DFT results

N2H4* → NH2NH* + H* on Mo(110) precovered with 4.5 N(CH3)2/nm², cell cross-section 1.12 nm^2 by harmonic transition-state theory on optB88-vdW//rev-vdW-DF2 (remark: the same calculation in rev-vdW-DF2 missed its lab check on clean surfaces' barriers; the layer rearranges into a higher form than its reference, and a lower one may exist; any barrier to entering the layer is left out) => log10(reaction probability per collision from the gas) at 300 °C, site blocking by the layer ignored -1.1